Computed values

diamond cubic Si [Fd-3m], Sn on Si's site next to Te on Si's site by DFT (r2SCAN) -> complex binding energy (Sn_Si× + Te_Si•• -> (Sn_Si-Te_Si)••, positive if bound) 0.18 eV, complex binding energy (Sn_Si× + Te_Si• -> (Sn_Si-Te_Si)•, positive if bound) 0.14 eV, complex binding energy (Sn_Si× + Te_Si× -> (Sn_Si-Te_Si)×, positive if bound) 0.12 eV
HfSiO4 [I41/amd], F on O's site next to a vacancy of Si by hybrid DFT (HSE06) (remark: the host may rearrange around F_O–v_Si(0); F_O–v_Si can rearrange into a lower defect; v_Si can rearrange into a lower defect) -> complex binding energy (F_O• + V_Si′ -> (F_O-V_Si)×, positive if bound) 2.66 eV